{"formula": "dicalcium manganate", "sg": "Cmce", "case": "neutral O-site vacancy (6-fold site), pure-element reservoirs, 28-atom supercell", "xc": "r²SCAN", "remark": "not the ground state", "formation energy [eV]": 4.19}
{"formula": "Ag6Cu5Al", "sg": "Amm2", "case": "neutral interstitial B, pure-element reservoirs, 36-atom supercell", "xc": "PET-MAD-S 1.6 (machine-learned potential)", "formation energy [eV]": 1.37}
{"formula": "GeSi3C", "sg": "R-3m", "case": "neutral Ge-on-Si antisite defect (site 1 of 3), pure-element reservoirs, 40-atom supercell", "xc": "r²SCAN", "formation energy [eV]": 0.16}
{"formula": "CaMg2AsSb", "sg": "P3m1", "case": "neutral Ca-on-Mg antisite (4-fold site), 45-atom cell, from the pure elements", "xc": "r²SCAN", "formation energy [eV]": -0.19}
{"formula": "Pd3Ag", "sg": "Cmmm", "case": "neutral Ag-on-Pd antisite defect (next to 2 Ag and 10 Pd), 32-atom supercell, Ag-rich conditions", "xc": "HSE06", "remark": "doubtful: it includes the strain energy of another functional's geometry", "formation energy [eV]": -0.30}
{"formula": "Mg10LaPd2", "sg": "P-1", "case": "neutral Mg-site vacancy (10-fold site), pure-element reservoirs, 26-atom supercell", "xc": "PBEsol", "remark": "doubtful: it relaxed to a cell whose proportions differ from the given one's by over 8%", "formation energy [eV]": 0.86}
{"formula": "Nb2CrMn", "sg": "P4/mmm", "case": "neutral Cr-on-Nb antisite defect, pure-element reservoirs, 32-atom supercell", "xc": "MACE-MPA-0 (machine-learned potential)", "formation energy [eV]": 0.72}
{"formula": "YCo2P2", "sg": "P-3m1", "case": "neutral Co-site vacancy, pure-element reservoirs, 30-atom supercell", "xc": "rMS-RPBEl", "remark": "doubtful: it includes the strain energy of another functional's geometry", "formation energy [eV]": 1.54}
{"formula": "Li3BaNb4O12", "sg": "Im-3", "case": "neutral C interstitial, 40-atom cell, from the pure elements", "xc": "rMS-RPBEl", "remark": "doubtful: it includes the strain energy of another functional's geometry", "formation energy [eV]": 4.63}
{"formula": "HfZrMoN3", "sg": "P6_3mc", "case": "neutral Zr-on-Mo antisite defect, pure-element reservoirs, 48-atom supercell", "xc": "r2SCAN+SOC", "remark": "doubtful: it includes the strain energy of another functional's geometry", "formation energy [eV]": -4.52}
{"formula": "TiCo2Pt", "sg": "P4_2/mmc", "case": "neutral Pt-on-Ti antisite defect, pure-element reservoirs, 32-atom supercell", "xc": "r²SCAN", "remark": "doubtful", "formation energy [eV]": 2.00}
{"formula": "AcAuAsH", "sg": "P3m1", "case": "neutral Ac-site vacancy, pure-element reservoirs, 32-atom supercell", "xc": "r²SCAN", "formation energy [eV]": 5.70}
{"formula": "HfPt3S3Se5", "sg": "Cm", "case": "neutral S-site vacancy (site 3 of 3), pure-element reservoirs, 24-atom supercell", "xc": "rVV10", "remark": "doubtful: it relaxed to a cell whose proportions differ from the given one's by over 8%", "formation energy [eV]": 1.88}
{"formula": "Au3Ag7Zn", "sg": "P3", "case": "neutral Ag-site vacancy (next to 7 Ag, 2 Au and 2 Zn), pure-element reservoirs, 33-atom supercell", "xc": "r2SCAN+SOC", "remark": "doubtful: it includes the strain energy of another functional's geometry", "formation energy [eV]": 0.76}
{"formula": "SrMg5", "sg": "P6/mmm", "case": "neutral Mg-on-Sr antisite defect, 72-atom supercell, Mg-rich conditions", "xc": "MACE-MPA-0 (machine-learned potential)", "formation energy [eV]": 0.91}
{"formula": "Mn2Ga2Ge", "sg": "P-3m1", "case": "neutral Ge-on-Mn antisite defect, pure-element reservoirs, 30-atom supercell", "xc": "r²SCAN", "formation energy [eV]": 1.14}